Task: estimate the LAK on r2SCAN geometries result for an O atom (bonded to 3 In; 2.43 Å from the defect) at an O vacancy holding two H (charge 0; as two H on metals; the missing O was bonded to 2 In and 2 Zn; nearest metals In at 2.1 Å, Zn at 2.2 Å, Zn at 2.3 Å, In at 2.3 Å and Zn at 3.3 Å) in a-In-Zn-O (cation ratio In:Zn = 2:1) (remark: such values missed their lab check; a learned potential made the glass).
Answer: ¹⁷O QCC (C_Q) 3.97 MHz

Task: estimate the LAK result for LiBaGe2 [Pnma] (r2SCAN structure, axes b < a < c).
Answer: Sharvin conductance per unit area through the (001) plane 0.0556 ×10¹⁵ S/m², Sharvin conductance per unit area through the (100) plane 0.271 ×10¹⁵ S/m², Sharvin conductance per unit area through the (010) plane 0.231 ×10¹⁵ S/m², Sharvin conductance per unit area through the (110) plane 0.226 ×10¹⁵ S/m², Sharvin conductance per unit area through the (101) plane 0.231 ×10¹⁵ S/m² and Sharvin conductance per unit area through the (011) plane 0.216 ×10¹⁵ S/m²

Task: estimate the optB88-vdW//r2SCAN+rVV10 result for the reaction Ru(EtCp)2 → C14H17Ru* + H* (by C-H scission, on the surface's metal atoms; Ru(EtCp)2 = bis(ethylcyclopentadienyl)ruthenium) on Ru(0001) with a (2×2) overlayer of 0.25 ML O in hcp hollow sites (1.01 nm² supercell) (remark: r2SCAN+rVV10 missed its lab check on barriers).
Answer: energy of the transition state with respect to the separated reactants -0.94 eV

Q: What does r2SCAN give for a Cu_i center in B-Ta2O5?
A: The Bader charge of the Cu atom in charge state +3 is 1.45 e, the Bader charge of the Cu atom in charge state +2 is 1.23 e and the Bader charge of the Cu atom in charge state +1 is 0.83 e.

Q: What does r2SCAN give for an atom of copper in place of silicon at the coincidence boundary between Si-terminated (111) CoSi2 and Ta-terminated (0001) TaN of the WC structure type (substituting on the most open Si site, one solute atom per 0.86 nm², matched at 7:12 surface cells, rotated by 10.9°, TaN strained by -2.2% and -2.2%) (remark: not checked against measurements; an idealized interface, with no sites tried inside the TaN)?
A: The bulk-to-segregation-site energy difference for the solute, substitutional in bulk CoSi2 as reference (negative = exothermic segregation) is 0.33 eV.

Q: What does ωB97M(2)//PBE0-D3(BJ) give for the gas-phase reaction TiBr4 + H2S → TiBr3(SH) + HBr (remark: not checked against measurements; the barrier from the reactants' complex may be much higher)?
A: The single-step enthalpy of the transition state relative to separated reactants at 298 K is 96.5 kJ mol⁻¹.

Task: estimate the r2SCAN+rVV10 result for a full inhibitor layer of trichloro(propyl)silane (bound by Si(nPr)Cl3 + H* → SiC3H7Cl2* + HCl) on amorphous SiO2 surface bearing 4.1 OH groups per nm² (inhibitor coverage 2.8 nm⁻² (molecules), 1.45 nm² cell) (remark: one patch of a glass that a learned potential made; the slab has a lower form; this layer may not form).
Answer: HOMO level of the slab relative to vacuum -7.45 eV and lowest unoccupied level of the slab relative to vacuum -1.86 eV

Task: estimate the r2SCAN-D4/SMD//B3LYP-D4 result for the aqueous oxidation of the Si-H bond of Si(OSiH3)3-H (a cluster model of silicon's native oxide) by peracetic acid (3 more waters included explicitly, 1 mol dm⁻³ etchant, oxidation proceeds stepwise) (remark: this method missed its lab check).
Answer: ΔG(separated reactants → reactant complex) at 25 °C 26.6 kJ mol⁻¹, free energy ΔG of the reaction intermediate referenced to infinitely separated reactants (adduct, 25 °C) 60.6 kJ mol⁻¹, ΔG(25 °C) for separated reactants → TS2 (Si–H and O–O cleavage with H–O formation and H transfer) 62.4 kJ mol⁻¹ and ΔG of the product complex vs. separated reactants (25 °C) -426.9 kJ mol⁻¹

Task: estimate the RPBE//r2SCAN+rVV10 result for the reaction Hf(NH3)* + 4 F* → Hf vacancy + HfF4(NH3)(g) at a top Hf atom (originally bonded to 6 F) on HfF4(100) surface (1.52 nm² surface cell) (remark: not checked against measurements).
Answer: energy required for desorption of the etch product 0.96 eV

Q: What does r2SCAN give for a Ga atom (bonded to 4 O at 1.82 to 1.89 Å) in amorphous In-Ga-Zn oxide (In:Ga:Zn = 5:1:3) (defect-free, quenched sample 4) (remark: such values missed their lab check; a learned potential made the glass)?
A: The NQCC C_Q for Ga-71 is -16.2 MHz and the EFG tensor asymmetry is 0.74.

Q: What does r2SCAN with semicore states give for an O atom (bonded to 1 Ga and 2 Zn at 1.80 to 1.93 Å) (the 2nd highest in coupling of 3 such) in a-Ga-Zn-O (cation ratio Ga:Zn = 2:1) (melt-quench model no. 2, without defects) (remark: such values missed their lab check; a learned potential made the glass)?
A: The ¹⁷O QCC (C_Q) is 5.59 MHz.

Task: estimate the r2SCAN+rVV10 result for the reaction Si-O + H2O → Si-OH + H-O of one molecule with one Si-O bond in amorphous phase of Y2Si2O7 (one scissile bond (1.62 Å, chosen for a low TS), attacked Si center bound to 4 O, leaving-group O to 1 Si and 2 Y at 94° and 126° to the scissile bond) (remark: a learned potential made the glass; other bonds change too; the attacked bond doesn't fully break).
Answer: ZPE correction to the barrier measured from the separated reactants (free gas and empty glass) 0.09 eV and ΔE_ZPE for the reaction (starting from the free gas and the empty glass) 0.14 eV

Q: What does r2SCAN on r2SCAN+rVV10 geometries give for a free-standing (110) slab of polar orthorhombic (Pca21) ZrO2 with 8 cation layers (polar axis [001], HCl-covered surfaces (1 HCl/37 Å² each)) (remark: not checked against measurements; sensitive to the arrangement of H)?
A: The vacuum-level difference ΔE_vac between the two sides (absolute value) is 0.00 eV.

Q: What does HSE06 ΔSCF give for a Si atom (bonded to 4 O at 1.59 to 1.83 Å; 3.2 Å from the defect's centre; 3.9 Å into the amorphous SiO2 from the interface at the Ga face (0001) of GaN) at an O vacancy (charge +2; 3.6 Å into the amorphous SiO2 from the interface at the Ga face (0001) of GaN) in a stack of GaN with SiO2 films on its polar faces (remark: atoms' shifts narrowly missed their lab check; one small model of the interface; atoms move off their sites; the frozen core made Si's shifts 12% too large in test molecules)?
A: The Si 2p binding energy shift with respect to the same atom without the defect is 2.13 eV.

Q: What does PBE0-D3(BJ)/SMD//B3LYP-D4 give for Si–Si bond rupture in aqueous medium with NH2O⁻ as the etching species (silicon represented by the cluster Si(SiH3)2(OH)–SiH3) (associative pathway, 3 additional explicit waters, etchant concentration 1 mol/L) (remark: this method missed its lab check)?
A: The Gibbs free energy of activation ΔG‡ at 25 °C for the greatest climb from the reactants or any previously reached minimum is 52.8 kJ mol⁻¹ and the common logarithm of the transition-state theory (TST) rate per bond per second in 1 molar etchant at 25 °C is 3.6.

Q: What does r2SCAN+rVV10 give for HfO2:Al (Pca2₁, 6.25% cation-site substitution, 1.56% of O sites vacant for charge balance) (+3% biaxial strain relative to the polar phase's (001) plane, lowest-energy orientation for this phase, one Hf30Al2O63 SQS cell)?
A: The V per cation is 34.04 Å³ and the half the trace of the in-plane stress tensor (tensile positive) is 7.6 GPa.

Task: estimate the HSE06 ΔSCF on r2SCAN+rVV10 geometries result for an O atom (in C9H10O2Ru; bonded to C, and to Si of the surface) of reacted RuCpEt(CO)2 (inserted into a surface Si-N bond) on NH2/NH-terminated a-Si3N4 (4.3 NH2 nm⁻², 4.3 NH nm⁻²) (coverage = 0.86/nm2) (remark: not checked against measurements; one small patch, and a learned potential made the glass; the surface is metastable, as it has a lower form; other products may be lower).
Answer: core-level O 1s binding-energy shift (relative to O bonded to C in gaseous RuCpEt(CO)2) -2.87 eV

Q: What does r2SCAN on HSE06 geometries give for a Cu_In center in cubic In2O3 (charge 0, spin 1, on the In site with 6 O at a mean 2.18 Å, about S6 symmetry, nucleus: In with 6 O at 2.13 to 2.22 Å, 3.3 Å from the atom with the most spin, mean of 6 alike) (remark: the isotropic part lacks core polarization)?
A: The indium-115 isotropic HFC constant is -33.6 MHz and the ¹¹⁵In dipolar hyperfine coupling T (A∥ = A_iso + 2T) is 0.21 MHz.

Q: What does B2GP-PLYP-D3(BJ)//ωB97X-D3(BJ) give for the gas-phase dissociative electron attachment e⁻ + GeMe3(OH) → GeMe2(OH) + CH3⁻ (remark: not checked against measurements)?
A: The 0 K thermochemical limit for the reaction is 3.41 eV.

Q: What does r2SCAN give for GaAs [F-43m] (under a constant hydrostatic tension of 2 GPa, in tension along [100], other stresses relaxed, stress and strain counted from the hydrostatic state)?
A: The d(Ga–As) of the most stretched bond at tensile strain ε = 0% is 2.480 Å, the d(Ga–As) of the most stretched bond at tensile strain ε = 1% is 2.483 Å, the d(Ga–As) of the most stretched bond at tensile strain ε = 2.5% is 2.490 Å, the d(Ga–As) of the most stretched bond at tensile strain ε = 5% is 2.502 Å, the d(Ga–As) of the most stretched bond at tensile strain ε = 7.5% is 2.516 Å and the d(Ga–As) of the most stretched bond at tensile strain ε = 10% is 2.531 Å.

Q: What does rev-vdW-DF2 give for the reaction SiH2F2* → SiHF2* + H* on Si-terminated MnP-type RhSi(011) (axes b < a < c) (remark: this method missed its lab check; the barrier may be too low, as DFT didn't follow the whole path)?
A: The reaction barrier measured from the adsorbed reactant is 0.01 eV and the transition-state energy relative to the gas-phase reactant is -0.53 eV.

Task: estimate the RPBE//rev-vdW-DF2 result for α-Zn3P2 [P4_2/nmc] (remark: not checked against measurements).
Answer: ΔEf (from solid Zn and black phosphorus) -0.23 eV atom⁻¹

Q: What does scalar-relativistic r2SCAN give for the titanium–bromine neutral-atom pair in isolation (lowest-energy electronic state found)?
A: The HOMO level at 2 Å separation is -3.42 eV and the HOMO level at 2.2 Å separation is -3.82 eV.

Q: What does transition-state theory on r2SCAN+rVV10 give for (cyclopentadienyl)tris(dimethylamido)hafnium adsorbed on a full inhibitor layer of acetic acid (bound by AcOH + OH* → C2H3O2* + H2O; 6.7 per nm²) on amorphous HfO2 surface bearing 6.7 OH groups per nm² (in-plane cell area 1.19 nm², pressure of the gas 10 Pa) (remark: not checked against measurements; one patch of a glass that a learned potential made; with estimated vibrations)?
A: The log₁₀ of the equilibrium fractional surface coverage of the undissociated molecule at 250 °C, reactions excluded is -6.9.